DFT results

- RaMnN3 [No. 63], neutral Ra vacancy defect (Vac_Ra), cell size N_atoms = 30: GGA-PBEsol average displacement of first-nearest-neighbor atoms away from the defect site 0.053 Å, largest atomic shift in the host crystal 0.376 Å
- K3ReC4N4O2 [No. 2], neutral N-on-C antisite (N_C) (site 1 of 2), cell size N_atoms = 28: HSE06 hybrid DFT average displacement of first-nearest-neighbor atoms away from the defect site -0.088 Å, largest atomic shift in the host crystal 0.161 Å
- vanadium monoxide (VO) [No. 129], neutral vanadium vacancy defect (Va_V), cell size N_atoms = 32: r2SCAN meta-GGA (remark: doubtful) average displacement of first-nearest-neighbor atoms away from the defect site 0.018 Å, largest atomic shift in the host crystal 0.564 Å
- Fe4AlSi3 [No. 123], neutral Al vacancy defect (Vac_Al), cell size N_atoms = 32: r2SCAN meta-GGA average displacement of first-nearest-neighbor atoms away from the defect site -0.026 Å, largest atomic shift in the host crystal 0.028 Å
- LaIr2GeSi [No. 107], neutral Ir vacancy defect (Vac_Ir), cell size N_atoms = 25: r2SCAN meta-GGA average displacement of first-nearest-neighbor atoms away from the defect site -0.205 Å, largest atomic shift in the host crystal 0.260 Å
- In2AlP3 [No. 20], neutral P-on-Al antisite (P_Al), cell size N_atoms = 24: r2SCAN meta-GGA average displacement of first-nearest-neighbor atoms away from the defect site -0.003 Å, largest atomic shift in the host crystal 0.043 Å
- TaW5Mo2 [Pbam], neutral W vacancy (site 1 of 3), 32-atom cell: r2SCAN meta-GGA average displacement of first-nearest-neighbor atoms away from the defect site -0.020 Å, largest atomic shift in the host crystal 0.028 Å
- Sn7Ge9 [No. 156], neutral Ge vacancy defect (Vac_Ge) (site 9 of 9), cell size N_atoms = 48: r2SCAN meta-GGA average displacement of first-nearest-neighbor atoms away from the defect site -0.394 Å, largest atomic shift in the host crystal 0.430 Å